Calculated properties

DFT-PBEsol predicts that LaIr3Ge2 (No. 191) (relaxed using the r2SCAN functional) has a resistivity–mean free path product for transport along a, constant-λ approximation of 39.8 ×10⁻¹⁶ Ω m², a c-axis ρ₀λ figure of merit in the constant-mean-free-path approximation of 7.39 ×10⁻¹⁶ Ω m² and a ρ·λ (constant-MFP model, with ρ taken as 3/Tr σ) of 16.2 ×10⁻¹⁶ Ω m².
r2SCAN with spin–orbit coupling predicts that RbAg5Se3 (No. 125) (relaxed using the r2SCAN functional) (remark: its Fermi surface is small, so slight doping could change this greatly) has a resistivity–mean free path product for transport along a, constant-λ approximation of 423 ×10⁻¹⁶ Ω m², a c-axis ρ₀λ figure of merit in the constant-mean-free-path approximation of 882 ×10⁻¹⁶ Ω m² and a ρ·λ (constant-MFP model, with ρ taken as 3/Tr σ) of 512 ×10⁻¹⁶ Ω m².
r2SCAN with spin–orbit coupling predicts that MoPt2Si3 (No. 26) (r²SCAN meta-GGA geometry, axes labelled b, c, a from longest to shortest) has a resistivity–mean free path product for transport along a, constant-λ approximation of 20.8 ×10⁻¹⁶ Ω m², a ρ₀λ product along b (constant mean free path approximation) of 53.1 ×10⁻¹⁶ Ω m², a c-axis ρ₀λ figure of merit in the constant-mean-free-path approximation of 19.6 ×10⁻¹⁶ Ω m² and a ρ·λ (constant-MFP model, with ρ taken as 3/Tr σ) of 25.4 ×10⁻¹⁶ Ω m².
DFT-r2SCAN predicts that L12 Pt3Ag (No. 221) (remark: not checked against measurements) has a ρλ at constant λ of 6.99 ×10⁻¹⁶ Ω m².
LAK predicts that CaIr2B2 (No. 70) (r²SCAN geometry, a < b < c setting) has a resistivity–mean free path product for transport along a, constant-λ approximation of 49.6 ×10⁻¹⁶ Ω m², a ρ₀λ product along b (constant mean free path approximation) of 27.6 ×10⁻¹⁶ Ω m², a c-axis ρ₀λ figure of merit in the constant-mean-free-path approximation of 61.2 ×10⁻¹⁶ Ω m² and a ρ·λ (constant-MFP model, with ρ taken as 3/Tr σ) of 41.2 ×10⁻¹⁶ Ω m².
LAK gives Li2PtIn (No. 216) (relaxed using the r2SCAN functional) a ρλ at constant λ of 9.44 ×10⁻¹⁶ Ω m².
r2SCAN with spin–orbit coupling gives Sr3Ag2 (No. 148) (relaxed using the r2SCAN functional) a resistivity–mean free path product for transport along a, constant-λ approximation of 35.3 ×10⁻¹⁶ Ω m², a c-axis ρ₀λ figure of merit in the constant-mean-free-path approximation of 25.5 ×10⁻¹⁶ Ω m² and a ρ·λ (constant-MFP model, with ρ taken as 3/Tr σ) of 31.3 ×10⁻¹⁶ Ω m².
DFT-r2SCAN predicts that Ni2NbSn (Fm-3m) (r2SCAN structure) (remark: the lattice has imaginary phonons at 295 K in one or more functionals) has a ρλ at constant λ of 11.9 ×10⁻¹⁶ Ω m².